Compound	Case	Functional	Remark	Result
amorphous Si<sub>3</sub>N<sub>4</sub> surface with 4.3 NH<sub>2</sub> and 4.3 NH groups per nm²	surface N atom (bonded to 2 H and 2 Si; donating an H bond to Br; 1.0 Å below the adsorbate-free surface's top heavy atom) beside reacted HBr (split into Br (with no bond to the surface) and H (on N)), adsorbed at a surface density of 0.86 × 10¹⁴ per cm²	HSE06 ΔSCF on r²SCAN+rVV10 geometries	its lab check passed, but had no case like this; one small patch, and a learned potential made the glass; the surface is metastable, as it has a lower form; other products may be lower	binding energy E<sub>b</sub> of the nitrogen 1s level with respect to the vacuum level of the surface without adsorbates (calibrated to one measured line) 403.54 eV; N 1s BE shift from the substrate signal 2.47 eV
amorphous SiO2 with 4.1 Si-CH3 per nm²	N atom (in a molecule with no bond to the surface; bonded to 2 H and C) of intact adsorbed aniline, coverage 0.69 per nm²	r²SCAN ΔSCF on r²SCAN+rVV10 geometries	its lab check passed, but had no case like this; one small patch, and a learned potential made the glass	binding energy E<sub>b</sub> of the nitrogen 1s level with respect to the vacuum level of the surface without adsorbates (calibrated to one measured line) 403.64 eV